When Sc5GeTe5 (space group C2/m) is calculated with r2SCAN+rVV10, the electrons per atom (filled shells, Te 5s) is 1.7, the band centre from the Fermi level (filled shells, Te 5s) is -11.95 eV, the electrons per atom (filled shells, Te 5p) is 4.7 and the band centre from the Fermi level (filled shells, Te 5p) is -3.57 eV.